crystal; symmetry; system; method; result
Al4SbAs3; P-43m; -; r²SCAN+rVV10; B_0 71 GPa
Mg2FePtO6; R3; -; hybrid DFT (HSE06); "HSE06 Young's modulus 201 GPa; modulus of rigidity (G) 77 GPa; HSE06 bulk modulus 170 GPa"
SnTe2; #164; -; rev-vdW-DF2; average volume per atom 31.3 A^3/atom
wolframite-type MnMoO4; P2/c; -; r²SCAN+U, by a search for non-collinear orders; M_tot (noncollinear) 0.00 μB per formula unit
V5Te4(40-3) slab; #12; -; DFT (r2SCAN); WF 4.07 eV
Ca3MoO6(12-32) slab; #148; -; DFT (r2SCAN); specific surface energy 1.04 J/m²
Pr3Pd2Ge3; #63; NSP calculation; DFT (r2SCAN); ΔE_f -0.98 eV per atom
Ti3C2H(0001) slab; #164; -; DFT (r2SCAN); specific surface energy 1.14 J/m²
HfNb2C3; #164; -; DFT (r2SCAN); ΔE_f -0.80 eV per atom
CaFeF5; #14; -; r²SCAN+U; B_0 56 GPa
Sr8Y4CuW3O24; #2; -; hybrid DFT (HSE06); calculated E_gap 2.69 eV
Cs2VSe3; #63; -; DFT (r2SCAN); average volume per atom 34.6 A^3/atom